Simulation summary

Q: What does r²SCAN give for NiPtGe4 (P21212) (2 + 2 superlattice)?
A: The mean distance from Ni to its 6 nearest neighbours is 2.417 Å.